formula & symmetry & case & functional & remark & E$_{form}$ [eV per atom] \\
\hline
ordered Cd$_{0.2}$Zn$_{0.8}$S & Imm2 & - & r²SCAN+D3(BJ) & - & -0.99 \\
LuCsTe$_{2}$ & R-3m & - & PET-OMAD-S (machine-learned potential) & - & -1.17 \\
Co$_{8}$BC$_{3}$ & C2/m & - & MACE-MPA-0 (machine-learned potential) & - & 0.07 \\
Zn$_{2}$NiFe & P4/mmm & - & PET-OMat-S (machine-learned potential) & - & -0.11 \\
TaZr$_{2}$Se$_{5}$Te & Cm & isolated sheet, 1L nanosheet & rev-vdW-DF2 & doubtful: it includes the strain energy of another functional's geometry & -1.01 \\
LaAlSi2 & P-3m1 & - & PBEsol & - & -0.55 \\
PdBaS$_{2}$ & Cmcm & - & r2SCAN & - & -1.45 \\
VTiTa$_{3}$C$_{5}$ & I4mm & - & r2SCAN & - & -0.78 \\
Co$_{2}$Te$_{2}$ClBr & Pmm2 & isolated sheet, 1L nanosheet & LDA & doubtful: it includes the strain energy of another functional's geometry & -0.43 \\
W2ReS4Se2 & Cm & - & SG4 & doubtful: it includes the strain energy of another functional's geometry & -0.60 \\
Ni$_{2}$Co$_{5}$Fe & I4/mmm & - & HSE06 & doubtful: it includes the strain energy of another functional's geometry & -0.15 \\
In$_{4}$GaAsPSb$_{3}$ & Pm & - & LDA & doubtful: it includes the strain energy of another functional's geometry & -0.10 \\
Pt6Pd2Cu & P-6m2 & - & PBEsol & - & 0.01 \\
Fe$_{2}$Sb$_{2}$SeS & P-1 & - & MACE-MPA-0 (machine-learned potential) & - & -0.30 \\
ordered MoAs$_{0.25}$P$_{1.75}$ & P1 & - & PBEsol & - & -0.59 \\
Ga$_{6}$Cd$_{3}$ZnLi$_{2}$Ba$_{3}$ & C2 & - & r2SCAN & - & -0.35 \\
NbHfS$_{2}$Te$_{2}$ & P2/m & isolated sheet, 1L nanosheet & rVV10 & - & -0.87 \\
CuTlSe & P4/nmm & isolated sheet, 1L nanosheet & r²SCAN+rVV10 & - & -0.22 \\
Au$_{8}$Cs$_{2}$Rb$_{2}$AsP$_{3}$ & C222 & - & PBEsol & - & -0.35 \\
InAg$_{2}$Sr$_{2}$ & C2/c & - & r²SCAN+D4 & doubtful: it includes the strain energy of another functional's geometry & -0.37 \\
GaNi$_{2}$Ge$_{2}$ & Pmmn & - & PBEsol & - & -0.28 \\
CoNi3Al3 & Imm2 & - & BLYP & doubtful: it includes the strain energy of another functional's geometry & -0.35 \\
Ga$_{5}$AlTe$_{6}$ & Cm & - & HSE06+D3(BJ) & - & -0.40 \\
VMoW$_{2}$O$_{8}$ & Cmm2 & - & PBEsol & - & -2.13 \\
Pt$_{3}$SrBa$_{3}$ & R-3 & - & r²SCAN+SOC & - & -0.72 \\
Ga$_{2}$Zr$_{2}$La & I4/mmm & - & HSE06 & doubtful: it includes the strain energy of another functional's geometry & -0.47 \\
PbNiLu & P-62m & - & PBEsol & - & -0.43 \\
Ir$_{5}$Ta$_{4}$Hf & P4/mmm & - & HSE06 & doubtful: it includes the strain energy of another functional's geometry & -0.75 \\
InPd$_{7}$Sb$_{2}$As$_{2}$ & C2/m & - & PBEsol & doubtful: it relaxed to a cell whose proportions differ from the given one's by over 8% & -0.39 \\
CaGe$_{2}$P$_{2}$ & R-3m & isolated sheet, 1L nanosheet & LDA & - & -0.38 \\
Cu$_{4}$Pt$_{5}$Pd & P2/m & - & PBEsol & - & -0.06 \\
CoRu$_{4}$Ta$_{2}$Ti$_{3}$ & P4mm & - & r2SCAN & - & -0.53 \\